Calculated properties

crystal & system & method & remark & final-state (screening) part of the Al 2p3/2 shift (relative to the substrate's own line) [eV] \\
\hline
AlN(0001) with 3/4 ML of F (1 ML = one per top-layer Al atom) & surface Al atom (bonded to 3 N; 2.1 Å below the adsorbate-free surface's top heavy atom) beside reacted GaMe3 (split into C2H6Ga (on Al and F) and CH3 (on Al)), θ = 1.00 nm⁻² & r2SCAN ΔSCF on r2SCAN+rVV10 geometries & its lab check passed, but had no case like this; the slab has an unscreened polarization field; other products may be lower & 0.19 \\